First-principles data

| Compound | Space group | System | Theory | Result |
|---|---|---|---|---|
| NF₃ | Pa3̄, No. 205 | - | HSE | calculated least direct gap 8.96 eV |
| PtHg₂ | P3̄m1, No. 164 | (101̄0) surface | r2SCAN+rVV10 | surface energy 0.36 J/m2 |
| Zr₂NbC₃ | P6₃/mmc, No. 194 | spin-orbit: if heavy | r²SCAN | logarithmic mean energy of the phonons that couple in r2SCAN, with any correction for spin-orbit coupling 32.3 meV; London penetration depth without defects in r2SCAN, with any correction for spin-orbit coupling 85 nm; coherence length without defects in r2SCAN, with any correction for spin-orbit coupling 7 nm; spread of the superconducting gap over the Fermi surface in r2SCAN, with any correction for spin-orbit coupling 49 %; product of λ and the phonons' mean square energy in r2SCAN, with any correction for spin-orbit coupling 2120 meV² |
| MgIn₂SnN₄ | Pmn2₁, No. 31 | - | a fit to the RPA's screening (on r2SCAN's bands) | inverse range of the screening 1.31 Å⁻¹ |